Q: What does r2SCAN give for H at an interstitial site in amorphous In-Si-Zn oxide (In:Si:Zn = 3:1:2 at. ratio) (charge -1, with H bonded to In at 1.83 Å, Zn at 1.85 Å, and 2.48 Å from the nearest O) (remark: a learned potential made the glass; this method's wavenumbers just missed their lab check)?
A: The ω_max of H (harmonic) is 1459 1/cm and the Bader charge of the hydrogen atom is -0.45 e.

Task: estimate the HSE06//r2SCAN+rVV10 result for the previously adsorbate-free (110) face of rutile-structure SnO2 loaded with 7.0 HF per square nanometer (1.29 nm² cell) (remark: sensitive to the slab's thickness).
Answer: vacuum level shift relative to the unmodified surface, referenced to the electrostatic potential deep in the slab 0.48 eV

Task: estimate the HSE06 result for an O vacancy with added H and F near the interface of monoclinic HfO2(001) on amorphous SiO2 (0.7 Å into the monoclinic HfO2 from interface 1) (remark: one site in one model; this method missed its lab check).
Answer: ε(+2/0) − E_VBM (monoclinic HfO2) 3.64 eV

Task: estimate the RPBE//r2SCAN+rVV10 result for the etch step *OH + *OH → *O + H2O(g) (H2O forming from OH and a neighbouring OH; once the site has reacted with 2 HCl) on clean (111) face of In2O3 in the bixbyite structure (1.78 nm² cell) (remark: not checked against measurements; the initial surface may have a lower form; the product is barely a minimum).
Answer: activation energy of the reverse reaction starting from the adsorbed products 0.04 eV

Q: What does r2SCAN give for carbon substituting for oxygen near the interface of amorphous HfO2 on amorphous In2O3 (2.3 Å into the amorphous In2O3 from interface 1) (remark: one site in one model; one charge is only metastable; includes a wider rearrangement of the stack; an unsure charge correction; the same calculation in HSE06 missed its lab check)?
A: The (+6/+4) charge transition level above the a-In2O3 VBM is 2.70 eV.

Q: What does PBEsol give for one adsorbed gold atom at a step with a triangular microfacet (B type) on the (111) surface of iridium (remark: the same calculation in r2SCAN+rVV10 missed its lab check on metal adatoms)?
A: The atomic adsorption energy at the ascending step edge, relative to the free atom (negative if bound) is -4.067 eV.

Q: What does HISS give for a Ti_Hf-N_i pair in m-HfO2 (net spin 0 μB at charge +3 and 1 μB at charge +2, in a metastable form at charge +2) (remark: it has rearranged away from the named sites; such barriers missed their lab check, and real ones can be far lower)?
A: The ΔEb for electron capture, q = +3 (classical, from potential energy curves along the configuration coordinate) is 0.86 eV and the Marcus-theory energy barrier to electron capture, initial charge +3 is 0.87 eV.

Q: What does LAK on r2SCAN geometries give for a Zn atom (bonded to 4 O; 3.65 Å from the defect) at an O vacancy (charge 0; the missing O was bonded to 1 In and 3 Zn; nearest metals Zn at 1.5 Å, Zn at 2.0 Å, Zn at 2.4 Å, In at 2.5 Å and Zn at 3.1 Å) in a-InZnO (In:Zn = 1:5) (remark: such values missed their lab check; a learned potential made the glass)?
A: The ⁶⁷Zn quadrupolar coupling constant C_Q is -8.7 MHz.

Q: What does LDA give for antipolar o-Hf0.5Zr0.5O2 (Pbca) with 3.12% Sr cation substitution compensated by 1.56% vacancies on the O sublattice (clamped to the polar phase's (001) plane at 0% biaxial strain, in its own lowest orientation, one quasi-random Zr16Hf15SrO63 cell) (remark: not checked against measurements)?
A: The energy referenced to the polar Pca21 film is -13.4 meV per formula unit.

Q: What does r2SCAN on HSE06 geometries give for Se on C's site in C (Fd-3m) (charge +1, spin 1/2, about Cs symmetry, nucleus: C with 4 C at 1.54 to 1.57 Å, 2.95 Å from the atom with the most spin, mean of 2 alike)?
A: The atomic spin population (Voronoi partitioning) is 0.013 electrons.

Q: What does HSE06 give for the Cu_Hf defect in 1T-HfS2 (with the pure elements as reservoirs) (remark: a lower state may be missing; a hybrid suits this metal reservoir poorly; not checked against measurements)?
A: The energy of defect formation with the Fermi level at the gap centre is 6.49 eV, the preferred defect charge q with the electron chemical potential at mid-gap is -2 e, the formation energy at the VBM for charge state -2 is 8.35 eV and the formation energy at the VBM for charge state -3 is 10.02 eV.

Task: estimate the r2SCAN+rVV10 on rev-vdW-DF2 geometries result for an ordered monolayer of the amine C10H6F17N (R-NH2 → RNH2*, R = 1H,1H,2H,2H-perfluorodecyl) on clean Ti(0001) (2.25 molecules per nm², 1 per cell) (remark: this kind of calculation missed its lab check; r2SCAN+rVV10's magnetism here may be an artefact; such changes were mostly too negative; without spin, though the layer may be magnetic).
Answer: change in work function after coating (Δφ) -1.20 eV

Task: estimate the PBE0-D3(BJ)//ωB97X-D3(BJ) result for the gas-phase dissociative electron attachment e⁻ + SiCl3(iPr-amd) → SiCl2(iPr-amd)⁻ (rearranged) + Cl (iPr-amd: N,N'-diisopropylacetamidinato) (remark: not checked against measurements).
Answer: 0 K thermochemical threshold energy 2.48 eV

Q: What does rev-vdW-DF2 give for the band of the antisymmetric C-H stretch of CH3 bonded to Al (2 modes per cell) at the reacting site before the step AlMe2* → AlMe* + Me* (earlier: AlMe3 monomer dissociates at its bond to Me) on clean Ru(0001) (1.0 nm² cell) (remark: such values missed their lab check in r2SCAN+rVV10; one Me had left the Al atom beforehand, which the equation doesn't show; other bonds also changed, which the equation doesn't show)?
A: The harmonic freq. (intensity-weighted avg.) is 3010 1/cm.

Task: estimate the r2SCAN result for VSi2 (No. 180) (C40 structure, in tension along [0001], other stresses relaxed) (remark: run without spin, though a magnetic state lies lower at the highest stress).
Answer: σ_true at 15% tensile strain 36.0 GPa, σ_true at 17.5% tensile strain 37.5 GPa, σ_true at 20% tensile strain 37.8 GPa, σ_true at 22.5% tensile strain 37.4 GPa and σ_true at 25% tensile strain 36.3 GPa

Q: What does HISS give for V_O near the interface of amorphous HfO2 deposited on monolayer MoS2 (2.1 Å into the amorphous HfO2 from interface 1, total charge +2, reaction: H in the O vacancy + H on a nearby anion → the vacancy + H2) (remark: one path at one site in one model; not checked against measurements)?
A: The ETS − EIS is 0.75 eV, the reverse activation energy is 0.33 eV and the reaction energy ΔEr (EFS − EIS) is 0.42 eV.